Formula, Space group, System, Method, Be vacancy migration barrier [eV]
TcBe2, P63/mmc, "ion: Be, by: vacancy, directions: 1", "r2SCAN (on a learned potential's structures, which DFT didn't relax again where its forces were small, with any size correction from that potential's own relaxations)", 1.03
W2Be2C3, P63/mmc, "ion: Be, by: vacancy, directions: 1", "r2SCAN (on a learned potential's structures, which DFT didn't relax again where its forces were small, with any size correction from that potential's own relaxations)", 0.88